First-principles data

formula  space group  system  method  remark  adsorption energy per H atom (against ½ H2, negative if bound, without zero-point energy) [eV]
Ru  P63/mmc  free-standing 1.17 nm thick (10-10) film, 10 atomic layers, both faces Ru-terminated and cut 0.78 Å above the next layer, with 8.7 H atoms/nm² adsorbed in an ordered layer on the top face  r2SCAN  not checked against measurements; magnetic here, unlike the bulk, perhaps spuriously  -0.62